{"formula": "polar orthorhombic (Pca21) Hf0.5Zr0.5O2 with Ba on 3.12% of the cation sites and W on 3.12% of the cation sites", "case": "at zero stress, one Hf15Zr15BaWO64 SQS realization, spatially uniform switching, roles of polar and spacer layers exchanged", "xc": "r2SCAN+rVV10", "volume per cation site at the transition state [Å³]": 34.32, "calculated energy band gap (at the transition state) [eV]": 3.16}
{"formula": "polar orthorhombic (Pca21) Hf0.5Zr0.5O2 with Si on 3.12% of the cation sites and Ce on 3.12% of the cation sites", "case": "0 GPa, one Hf15Zr15SiCeO64 quasirandom supercell, spatially uniform +P to −P switching, tetragonal pathway", "xc": "r2SCAN+rVV10", "remark": "the tetragonal structure is distorted", "volume per cation site at the transition state [Å³]": 33.86, "calculated energy band gap (at the transition state) [eV]": 2.39}
{"formula": "wurtzite Al0.67Sc0.33N with 4.17% of the anions replaced by As", "case": "σ = 0, Al32Sc16N46As2 SQS (one configuration), homogeneous P reversal, wurtzite → h-BN-like → inverted wurtzite", "xc": "r2SCAN+rVV10", "volume per cation site at the transition state [Å³]": 22.68, "(c/a)_TS": 1.264, "calculated energy band gap (at the transition state) [eV]": 1.82}
{"formula": "tetragonal (P42/nmc) HfO2 with Y on 6.25% of the cation sites and H on 3.12% of the anion sites", "case": "stress-free, one quasi-random Hf30Y2O62H2 cell", "xc": "r2SCAN+rVV10", "cell volume per cation [Å³]": 33.15}
{"formula": "GaN in the NaCl (B1) structure containing 12.5% lithium and 12.5% tantalum on the metal sites", "case": "stress-free, Ga36Li6Ta6N48 SQS supercell, one configuration", "xc": "r2SCAN+rVV10", "cell volume per cation [Å³]": 19.23}
{"formula": "(Sr, Nb)-codoped t-HfO2 (P42/nmc) with dopants on 6.25% and 12.5% of cation sites, respectively", "case": "stress-free, Hf26Nb4Sr2O64 SQS supercell, one configuration", "xc": "r2SCAN+rVV10", "remark": "the tetragonal cell is distorted, and is tetragonal only on average", "cell volume per cation [Å³]": 34.12}
{"formula": "planar-constrained hexagonal h-Zn0.67Mg0.33O doped with Si on 4.17% of cation sites and charge-balanced by 4.17% cation vacancies", "case": "stress-free, Zn28Mg16Si2O48 SQS supercell, one configuration", "xc": "r2SCAN+rVV10", "cell volume per cation [Å³]": 21.86, "axial ratio c/a": 1.261}
{"formula": "polar o-Hf0.5Zr0.5O2 with 3.12% of the cations replaced by Zn and 1.56% of the O sites left vacant as compensation", "case": "Zr16Hf15ZnO63 SQS (one configuration), (001) film strained biaxially by +2%, collective polarization reversal, anions crossing the cation planes, Pbcm-mediated", "xc": "r2SCAN+rVV10", "volume per cation site at the transition state [Å³]": 33.42, "calculated energy band gap (at the transition state) [eV]": 3.47}
{"formula": "layered hexagonal (held flat) AlN with In on 4.17% of the cation sites and La on 4.17% of the cation sites", "case": "stress-free, one quasi-random Al44In2La2N48 cell", "xc": "r2SCAN+rVV10", "cell volume per cation [Å³]": 20.77, "axial ratio c/a": 1.280}
{"formula": "rock salt GaN with Zn on 37.5% of the cation sites and Mo on 12.5% of the cation sites", "case": "stress-free, one quasi-random Ga24Zn18Mo6N48 cell", "xc": "r2SCAN+rVV10", "cell volume per cation [Å³]": 19.98}
{"formula": "polar orthorhombic (Pca21) HfO2 with Be on 3.12% of the cation sites and compensating vacancies on 1.56% of the O sites", "case": "clamped to the polar phase's (001) plane at +2% biaxial strain, in its own lowest orientation, one quasi-random Hf31BeO63 cell", "xc": "r2SCAN+rVV10", "cell volume per cation [Å³]": 34.01, "average in-plane stress (positive = tensile, negative = compressive) [GPa]": 6.9}
{"formula": "o-Hf0.5Zr0.5O2 (Pca2₁, polar)", "case": "biaxially strained (0%) (011) film, single Hf16Zr16O64 SQS, coherent polarization reversal by exchange of the polar and nonpolar spacer layers", "xc": "r2SCAN+rVV10", "volume per cation site at the transition state [Å³]": 33.66, "calculated energy band gap (at the transition state) [eV]": 4.91}
{"formula": "layered hexagonal (held flat) GaN with Ca on 25% of the cation sites and Nb on 12.5% of the cation sites", "case": "stress-free, one quasi-random Ga30Ca12Nb6N48 cell", "xc": "r2SCAN+rVV10", "cell volume per cation [Å³]": 25.06, "axial ratio c/a": 1.303}
{"formula": "wurtzite Al0.67Sc0.33N with 8.33% of the anions replaced by As", "case": "stress-free, Al32Sc16N44As4 SQS supercell, one configuration", "xc": "r2SCAN+rVV10", "cell volume per cation [Å³]": 24.48, "axial ratio c/a": 1.543, "mean internal coordinate u": 0.3934}
{"formula": "polar orthorhombic (Pca21) HfO2 with Mg on 6.25% of the cation sites and Mo on 6.25% of the cation sites", "case": "zero external stress, single Hf28Mg2Mo2O64 SQS cell, lowest-lying free (unconstrained) switching path found, 32-f.u. cell", "xc": "r2SCAN+rVV10", "remark": "the saddle is unconfirmed", "volume per cation site at the transition state [Å³]": 33.30, "calculated energy band gap (at the transition state) [eV]": 2.46}
{"formula": "polar orthorhombic (Pca21) Hf0.75Zr0.25O2 with Gd on 6.25% of the cation sites and compensating vacancies on 1.56% of the O sites", "case": "stress-free, one quasi-random Hf23Zr7Gd2O63 cell, uniform polarization reversal with oxygen crossing the cation planes, through Pbcm", "xc": "r2SCAN+rVV10", "remark": "4f levels left out", "volume per cation site at the transition state [Å³]": 33.02, "calculated energy band gap (at the transition state) [eV]": 3.82}
{"formula": "Al/V co-doped orthorhombic Pbcn HfO2 with 3.12% Al and 3.12% V on the cation sites", "case": "stress-free, Hf30AlVO64 SQS supercell, one configuration", "xc": "r2SCAN+rVV10", "cell volume per cation [Å³]": 35.80}
{"formula": "polar orthorhombic (Pca21) Hf0.5Zr0.5O2 with Ca on 3.12% of the cation sites and Ta on 6.25% of the cation sites", "case": "stress-free, Zr15Hf14Ta2CaO64 SQS supercell, one configuration", "xc": "r2SCAN+rVV10", "cell volume per cation [Å³]": 33.49, "avg. polar displacement of anions vs. ideal fluorite lattice sites [Å]": 0.288}
{"formula": "polar orthorhombic (Pca21) ZrO2 with Ga on 6.25% of the cation sites and compensating vacancies on 1.56% of the O sites", "case": "clamped to the polar phase's (001) plane at +2% biaxial strain, in its own lowest orientation, one quasi-random Zr30Ga2O63 cell", "xc": "r2SCAN+rVV10", "cell volume per cation [Å³]": 34.50, "average in-plane stress (positive = tensile, negative = compressive) [GPa]": 5.5}
{"formula": "polar o-Hf0.25Zr0.75O2 with 6.25% of the cations replaced by Ca and 3.12% of the O sites left vacant as compensation", "case": "at zero stress, one Zr23Hf7Ca2O62 SQS realization, spatially uniform switching, roles of polar and spacer layers exchanged", "xc": "r2SCAN+rVV10", "volume per cation site at the transition state [Å³]": 34.12, "calculated energy band gap (at the transition state) [eV]": 4.07}
{"formula": "polar orthorhombic (Pca21) HfO2 with La on 6.25% of the cation sites and Nb on 6.25% of the cation sites", "case": "(001) film at 0% biaxial strain, one quasi-random Hf28La2Nb2O64 cell, uniform polarization reversal through the tetragonal structure", "xc": "r2SCAN+rVV10", "volume per cation site at the transition state [Å³]": 33.82, "calculated energy band gap (at the transition state) [eV]": 3.64}
{"formula": "polar orthorhombic (Pca21) Hf0.5Zr0.5O2 with Tb on 12.5% of the cation sites and compensating vacancies on 3.12% of the O sites", "case": "stress-free, one quasi-random Hf14Zr14Tb4O62 cell, lowest unconstrained path found for polarization reversal in 32 formula units", "xc": "r2SCAN+rVV10", "remark": "4f levels left out", "volume per cation site at the transition state [Å³]": 34.18, "calculated energy band gap (at the transition state) [eV]": 3.84}
{"formula": "Zn/Sn co-doped zinc-blende GaN (8.33% Zn and 8.33% Sn, as fractions of cation sites)", "case": "stress-free, Ga40Zn4Sn4N48 SQS supercell, one configuration", "xc": "r2SCAN+rVV10", "cell volume per cation [Å³]": 23.29}
{"formula": "antipolar orthorhombic (Pbca) Hf0.5Zr0.5O2 with Ti on 12.5% of the cation sites", "case": "clamped to the polar phase's (001) plane at 0% biaxial strain, in its own lowest orientation, one quasi-random Hf14Zr14Ti4O64 cell", "xc": "r2SCAN+rVV10", "cell volume per cation [Å³]": 32.51, "average in-plane stress (positive = tensile, negative = compressive) [GPa]": -0.3}
{"formula": "polar orthorhombic (Pca21) Hf0.5Zr0.5O2 with Sc on 12.5% of the cation sites and Mo on 6.25% of the cation sites", "case": "at zero stress, one Hf13Zr13Sc4Mo2O64 SQS realization, spatially uniform switching, roles of polar and spacer layers exchanged", "xc": "r2SCAN+rVV10", "remark": "another path to the same state is lower", "volume per cation site at the transition state [Å³]": 35.46, "calculated energy band gap (at the transition state) [eV]": 2.43}
{"formula": "(In, La)-codoped w-AlN with In on 8.33% and La on 8.33% of cation sites", "case": "zero external stress, single Al40In4La4N48 SQS cell, lowest-lying free (unconstrained) switching path found, 48-f.u. cell", "xc": "r2SCAN+rVV10", "volume per cation site at the transition state [Å³]": 23.59, "(c/a)_TS": 1.643, "calculated energy band gap (at the transition state) [eV]": 2.70}
{"formula": "polar orthorhombic (Pca21) Hf0.5Zr0.5O2 with Sr on 6.25% of the cation sites and Nb on 12.5% of the cation sites", "case": "0 GPa, one Hf13Zr13Nb4Sr2O64 quasirandom supercell, spatially uniform +P to −P switching, tetragonal pathway", "xc": "r2SCAN+rVV10", "volume per cation site at the transition state [Å³]": 34.02, "calculated energy band gap (at the transition state) [eV]": 3.46}
{"formula": "AlN, layered hexagonal, buckling suppressed by constraint, cation-site dopants Ca (8.33%) and Ti (8.33%)", "case": "pinned to the wurtzite polymorph's (0001) surface mesh, biaxial in-plane strain of -3%, cation disorder from a single Al40Ca4Ti4N48 SQS", "xc": "r2SCAN+rVV10", "cell volume per cation [Å³]": 19.54, "axial ratio c/a": 1.538, "average in-plane stress (positive = tensile, negative = compressive) [GPa]": -47.9}
{"formula": "polar orthorhombic (Pca21) ZrO2 with Ca on 6.25% of the cation sites and compensating vacancies on 3.12% of the O sites", "case": "(111) film at 0% biaxial strain, one quasi-random Zr30Ca2O62 cell", "xc": "r2SCAN+rVV10", "remark": "the polar phase is strongly distorted", "cell volume per cation [Å³]": 34.21, "avg. polar displacement of anions vs. ideal fluorite lattice sites [Å]": 0.177, "average in-plane stress (positive = tensile, negative = compressive) [GPa]": 0.9}
{"formula": "polar o-Hf0.5Zr0.5O2 with 12.5% of the cations replaced by Ga and 3.12% of the O sites left vacant as compensation", "case": "biaxially strained (-2%) (001) film, single Hf14Zr14Ga4O62 SQS, coherent polarization reversal by exchange of the polar and nonpolar spacer layers", "xc": "r2SCAN+rVV10", "volume per cation site at the transition state [Å³]": 32.19, "calculated energy band gap (at the transition state) [eV]": 3.79}
{"formula": "wurtzite GaN with Zn on 8.33% of the cation sites and Si on 8.33% of the cation sites", "case": "(0001) film at 0% biaxial strain, one quasi-random Ga40Zn4Si4N48 cell, uniform polarization reversal through the layered hexagonal structure", "xc": "r2SCAN+rVV10", "volume per cation site at the transition state [Å³]": 21.63, "(c/a)_TS": 1.580, "calculated energy band gap (at the transition state) [eV]": 2.13}
{"formula": "zinc blende Al0.67Sc0.33N with Ca on 4.17% of the cation sites and Ti on 4.17% of the cation sites", "case": "stress-free, one quasi-random Al28Sc16Ti2Ca2N48 cell", "xc": "r2SCAN+rVV10", "cell volume per cation [Å³]": 23.92}